With binary-encounter-Bethe (BEB) theory on G0W0 levels//ωB97X-D3(BJ), we obtain for gaseous VCl3(NHtBu) (name: (tert-butylamido)trichlorovanadium) (remark: not checked against measurements) a peak total electron-impact ionization cross section of 27.4 Å² and an electron energy at the peak of the ionization cross section of 74 eV.
With HSE06 hybrid DFT, we obtain for the bismuth-selenium pair (Bi(Si)–Se(Si)) in diamond cubic Si (net spin 0 μB at charge +1 and 1 μB at charge 0) (remark: it has rearranged away from the named sites) a transition level above valence band (+1/0) of 1.01 eV and a transition level below conduction band (+1/0) of 0.13 eV.
With r²SCAN on r²SCAN+rVV10 geometries, we obtain for a Cl atom (bonded to Al; accepting an H bond from N) of intact adsorbed AlMe2Cl on amorphous Si3N4 with 4.3 F and 4.3 NH per nm² (coverage 0.86 per nm²) (remark: one small patch, and a learned potential made the glass; the surface is metastable, as it has a lower form) a Bader charge of Cl (ground state) of -0.82 e, a Bader charge of Cl (with the core hole, counting its charge) of 0.00 e and an adsorbate's gain of Bader electrons with the core hole (which overstates the charge transfer) of 0.10.
With r2SCAN meta-GGA, we obtain for a Ga atom (neighbours O at 1.82, 1.83 and 1.84 Å; H at 1.64 Å; nearest metal In at 2.97 Å; 1.64 Å from the defect) at an O vacancy holding one H (charge -1; as H on metal; the missing O was bonded to 1 In and 3 Ga; nearest metals In at 1.5 Å, Ga at 1.7 Å, Ga at 2.1 Å, Ga at 2.7 Å and Ga at 3.0 Å) in amorphous oxide of In and Ga in the atomic ratio 1:1 (remark: not checked against measurements; a learned potential made the glass; metals trap two of the electrons, and in HSE06 such forms are almost never as stable as charge +1; includes a lasting rearrangement of the glass; without the cell's charged background, about 0.2 eV higher per unit of positive charge; with the core hole its sign may differ) an initial-state Ga 1s binding-energy shift (relative to its element's mean in the defect-free film) of 0.08 eV and an initial-state Ga 1s binding-energy shift (relative to the same atom without the defect) of -0.04 eV.
Calculations on the band of the bend of OH bonded to Al (mixed with the antisymmetric Al-O stretch of OH bonded to three Al; the lower in wavenumber of 2 such; one mode per cell) at the reacting site before the step O-H* + HfCl4 → O-HfCl3* + HCl on OH-terminated amorphous Al2O3 (7.2 OH nm⁻²) (1.1 nm² cell) with r²SCAN+rVV10 (remark: such values missed their lab check in r2SCAN+rVV10; one small patch, and a learned potential made the glass; other bonds also changed, which the equation doesn't show; less sure, as it couples to atoms that were held) yield a harmonic wavenumber of 661 cm-1.
With optB86b-vdW on r²SCAN geometries, we obtain for Au migration by the vacancy mechanism in NbSi2 [P6222] (on Si's site, paired with a vacancy of Si) (remark: the same calculation in r2SCAN missed its lab check) an activation energy of diffusion at a fixed vacancy concentration of 0.62 eV.
Calculations on the reaction HCOOH* → CHOH* + O* on Ir(111) precovered with 1.9 hfac per nm² (1.61 nm² cell, hfac: hexafluoroacetylacetonate) with RPBE//rev-vdW-DF2 (remark: any barrier to entering the layer is left out) yield an energy of the transition state relative to the gas-phase reactant of 1.68 eV.
With rev-vdW-DF2, we obtain for the band of the Ga-O stretch of O bonded to Ga, In and Sn (mixed with the Sn-O stretch of O bonded to Ga, In and Sn; one mode per cell) at the reacting site before the step O-SnMe3* + H2O → O-SnMe2(OH)* + CH4 (earlier: SnMe4 binds at O-H and loses Me as CH4) on amorphous InGaZnO4 with 6.9 OH per nm² (1.2 nm² cell) (remark: such values missed their lab check in r2SCAN+rVV10; one small patch, and a learned potential made the glass) a harmonic wavenumber of 641 cm-1.